At the r²SCAN level, the Ra2 Sn1 (011) surface in Pnma shows a surface energy per unit area of 0.43 J/m^2.
According to Boltzmann equation in the hybrid HSE06, with Mg's mass set to 65.4, double perovskite Ba2MgWO6 in Fm-3m (temperature: 300, mass of: Mg, mass: 65.4) has a relative coherence contribution to the lattice thermal conductivity at 300 K (BTE, HSE06, mass of one element modified) of 4.73 %, a Γ_4ph/Γ_total of heat-carrying modes (300 K, BTE, HSE06, modified mass for one element) of 7.8 %, a Λ50% of κL accumulation (300 K, BTE, HSE06, one element's mass changed) of 20.4 nm, a lattice thermal conductivity along the a axis at 300 K from the Boltzmann transport equation using HSE06, with the mass of one element altered of 5.88 W/m·K, a κph,b (300 K, HSE06 BTE, modified mass for one atomic species) of 5.88 W/m·K and a κph parallel to c at 300 K from the Peierls–Boltzmann equation at the HSE06 level, with one element assigned a different mass of 5.88 W/m·K.
At the r2SCAN, on the structure from r2SCANh, of the electrons alone, at long wavelengths level, zircon-type LuVO4 in I41/amd shows a refractive index n (r2SCAN) of 2.029 and an optical birefringence from the r2SCAN functional of 0.179.
At the r²SCAN level, Bi1 Mo1 O4 in P-1 shows a cell volume per atom of 13.4 Å³/atom.
According to HSE06, Ga4GeSb2Te in I-4 (temperature: 300) has a highest principal lattice thermal conductivity at 300 K from the Peierls–Boltzmann equation with the HSE06 hybrid functional of 13.50 W/m·K, an average isotopically pure lattice thermal conductivity at 300 K (BTE, HSE06) of 13.02 W/m·K, a Γ_4ph/Γ_total of heat-carrying modes (300 K, BTE, HSE06) of 9.5 %, a Λ50 at 300 K (phonon BTE, HSE06) of 127.7 nm, a BTE-calculated a-axis lattice thermal conductivity κL at T = 300 K at the HSE06 level of 13.50 W/m·K and a κL along b at 300 K (BTE, HSE06) of 13.50 W/m·K.
According to r²SCAN, Cu7 Zr2 in C2/m has a formation energy from the elements of -0.17 eV per atom.
At the r²SCAN level, Rh1 Y2 in Pnma (without spin polarization) shows a D_calc of 6.32 g/cm^3, an atomisation energy per atom of 5.19 eV per atom and a DOS at the Fermi level of 0.942 per eV per atom.
According to r²SCAN, Al1 Ca2 Ge1 in Amm2 has a formation energy from the elements of -0.57 eV per atom.
According to r²SCAN, the Ag1 Au1 Zn2 (331) surface in Fm-3m has a work function Φ of 4.46 eV.
According to r²SCAN, Ge2 O7 Y2 in P-1 has a magnetic moment per atom of 0.00 μB per atom.
According to r2SCAN+rVV10, Bi1 Ga2 Se4 in P4/nnc has a bulk modulus B0 of 26 GPa.
According to r2SCAN, for the best-conducting or the mean polarisation, In3 Nb1 Ti4 in I4/mmm (wavelength: 633, thickness: 10) (remark: above a zero of ε1 at 0.23 eV that is too damped to count) has a first plasmon energy Ep (best-conducting or mean polarisation) of 14.63 eV.
According to Boltzmann equation in r2SCAN+rVV10, Mg2Sn2AsP3 in C2 has a proportion of κL due to wave-like phonon tunnelling at 300 K (Boltzmann equation, r2SCAN) of 0.51 %, a r2SCAN+rVV10 anisotropy ratio (max/min) of the lattice thermal conductivity at 300 K of 1.26, a smallest principal value of the lattice thermal conductivity tensor at 300 K from r²SCAN with van der Waals interactions of 12.76 W/m·K, a mean relative phonon linewidth at 300 K (dispersion-corrected r2SCAN) of 0.8 % and a direction-averaged lattice contribution to the thermal conductivity at 300 K from Boltzmann transport theory at the r2SCAN level of 14.25 W/m·K.
At the r²SCAN level, the (100) surface of CuInSiTe4 in I-4 shows an ionization potential (IP) of 5.20 eV.
At the r²SCAN level, Y6In2O in Fm-3m shows a cell volume per atom of 25.4 Å³/atom.
At the r2SCAN with the coupling to phonons level, PaAs2 in P4/nmm shows an electronic heat capacity coefficient γel (r2SCAN functional) of 5.21 mJ/(mol K²).
At the r2SCAN+DMFT at 600 K with a fixed double counting, paramagnetic, from the conductivity under 0.5 eV level, Er1 Fe2 Ge2 in I4/mmm shows a DMFT plasma frequency from the optical conductivity below 0.5 eV of 3.36 eV.
According to r²SCAN, In1 Pd8 Te2 in C2/m has a minimum over directions of the r2SCAN phonon-limited resistivity ρ at 300 K of 11.92 μΩ-cm.
According to HSE06+D3, Ga5 O12 Sc3 in Ia-3d has a formation energy from the elements of -2.65 eV per atom.
At the Meep, on r2SCAN level, Al1 Hf1 Mo1 in Amm2 shows a 365 nm extinction ratio as a wire-grid polarizer of 29.8 dB and a pass-axis transmittance of the wire grid at 365 nm of 67 %.
According to r²SCAN, Ag1 In1 Se4 Zn2 in I-42m has a cell volume per atom of 25.2 Å³/atom.
According to HSE06, CaZrGeO5 in P-1 has a cell volume per atom of 13.3 Å³/atom.
At the HSEsol level, Nb2 P1 Rb1 S10 in Pc (remark: without LO-TO splitting) shows a highest Γ-point phonon frequency of 649 cm⁻¹.
According to r2SCAN, quasi-harmonic to first order, MgCr2O4 in Fd-3m has a r²SCAN orientation-averaged coefficient of linear thermal expansion at 300 K of 4.6 10⁻⁶/K, a r2SCAN average linear TEC in the range 300–1000 K of 6.4 10⁻⁶/K, a Grüneisen γ (300 K, r²SCAN) of 0.90 and a r2SCAN thermal pressure coefficient at 300 K of 2.55 MPa/K. In the lab, it shows a linear thermal expansion coefficient of 7.9 10⁻⁶/K (spinel).
According to Boltzmann equation in the hybrid HSE06, double perovskite Y2NiMnO6 (temperature: 300) has a mean relative phonon linewidth at 300 K (HSE06) of 1.7 % and an off-diagonal share of the lattice thermal conductivity at 300 K in an HSE06 BTE calculation of 6.00 %.
At the perturbation theory (r2SCAN) level, K2PtSe2 in Immm shows a high-frequency dielectric constant used as input to AMSET of 5.6.
According to r²SCAN, the Al6 B1 Fe10 (10-12) surface in P-31m has a surface energy per unit area of 2.00 J/m^2.
According to r²SCAN, Ga2 N3 Ti5 in R-3m has a D_calc of 5.72 g/cm^3, an energy relative to the most stable decomposition products of 13 meV per atom, an atomisation energy per atom of 5.79 eV per atom and a DOS at the Fermi level of 0.56 per eV per atom.
According to r²SCAN, the Mn4 Si2 Zr1 (100) surface in P42/mnm has a surface energy per unit area of 2.09 J/m^2.
According to r²SCAN, the Mo2GaC MAX phase (10-12) surface in P63/mmc has a surface energy per unit area of 2.03 J/m^2.
At the r²SCAN level, the cubic Laves phase YCo2 (311) surface shows a surface energy per unit area of 1.48 J/m^2.
According to r²SCAN, the alpha-AlF3 (01-12) surface has a surface energy per unit area of 1.06 J/m^2.